Cu3PSe2S2 in Pmn21, orthorhombic by DFT-r2SCAN -> ρ 4.92 g/cm^3, energy above the convex hull of competing phases 19 meV/atom, atomization energy per atom 3.52 eV/atom